Computed values

RPBE gives a lone Mn adatom on stepped Cu(111) at the B step (triangular microfacet) a total-energy difference, adatom at the base of the step minus adatom on the terrace of -0.589 eV.